Crystal; System; Theory; Remark; Result
β-Si3N4(0001) with 6.0 NH2 and 6.0 NH per nm²; "etch step (*N)2(*NH)Zr(NH2) + HCl(g) → (*N)2(*NH)ZrCl + NH3(g) (HCl replacing NH2; Zr in place of the reacting Si atom; the site also has a dative bond to *NH), 1.50 nm² cell"; transition-state theory on HSE06-D3(BJ)//r2SCAN+rVV10; "r2SCAN+rVV10 missed its lab check on barriers; a barrierless path may exist; a higher saddle may lie on the way; the products lie above the transition state; the saddle covers only a later part of the step; the saddle may be that of another motion"; "log10 of the rate constant of crossing the barrier in s⁻¹ (from the start of the path, 25 °C) 7.5; log10 of the rate constant of crossing the barrier in s⁻¹ (from the start of the path, 250 °C) 9.8; log10 of the rate constant of crossing the barrier in s⁻¹ (from the start of the path, 600 °C) 11.1"
BBB* → B2* + B* on Rh(111); -; rev-vdW-DF2; not checked against measurements; reaction energy (each species adsorbed separately) 0.07 eV
CH2CHCH2-precovered Mo(110) (2.7 CH2CHCH2 per nm²) with adsorbed HCO; A = 1.12 nm²; rev-vdW-DF2; this method missed its lab check on clean surfaces; "formation energy (against CH4(g), H2O(g) and H2(g)) 0.22 eV; change in adsorption energy from the clean surface (positive if weaker) 0.03 eV"
gaseous Fe(C2Me2)(CO)3; name: (2-butyne)tricarbonyliron; PBE0-D3(BJ)//ωB97X-D3(BJ); "not checked against measurements; a ground state's spin is unsure"; adiabatic ionization energy 7.09 eV
amorphous In-Ga-Zn oxide (In:Ga:Zn = 4:1:1); "In atom (bonded to 6 O; 2.42 Å from the defect) at an O vacancy holding one H (charge -1; as H on metal; the missing O was bonded to 1 In and 2 Ga; nearest metals Zn at 1.7 Å, In at 1.8 Å, In at 2.3 Å, In at 2.4 Å and Ga at 3.5 Å)"; LAK on r2SCAN geometries; "such values missed their lab check, which had only other elements; a learned potential made the glass; metals trap two of the electrons, and in HSE06 such forms are almost never as stable as charge +1"; quadrupole coupling C_Q of ¹¹⁵In 120 MHz
bare W(110); "surface W atom (bonded to 10 W, and to C and S of the adsorbate; level with the adsorbate-free surface's top heavy atom) beside reacted PhSH (split into C6H5S (on W) and H (on W)), coverage 0.88 per nm²"; RPBE ΔSCF on r2SCAN+rVV10 geometries; "its lab check passed, but had no case like this; other products may be lower"; "core-level W 4f7/2 binding energy (from the Fermi level, calibrated to one measured line) 31.47 eV; core-level W 4f7/2 binding-energy shift (relative to the substrate's own line) 0.08 eV"
gas-phase ligand exchange MoH2Cp2 + BCl3 → MoHCp2Cl + BHCl2; -; transition-state theory with Eckart tunneling on PBE0-D3(BJ)//ωB97X-D3(BJ); not checked against measurements; "log10 of the rate constant in cm³ molecule⁻¹ s⁻¹ (100 °C, high-pressure limit) -20.1; log10 of the rate constant in cm³ molecule⁻¹ s⁻¹ (200 °C, high-pressure limit) -19.1; log10 of the rate constant in cm³ molecule⁻¹ s⁻¹ (300 °C, high-pressure limit) -18.4; log10 of the rate constant in cm³ molecule⁻¹ s⁻¹ (400 °C, high-pressure limit) -17.9"
N dopant at the O site of amorphous In-Ga-O with cation ratio In:Ga = 3:1; site-averaged (n = 3), host O bonded to 1 In and 2 Ga before substitution; HSE; "a learned potential made the glass; not checked against measurements, and a related check on crystals missed; a single hole may be bound too weakly"; "transition level below conduction band (+1/0) 0.08 eV; transition level below conduction band (0/-1) 0.66 eV; transition level above valence band (+1/0) 2.19 eV; transition level above valence band (0/-1) 1.61 eV"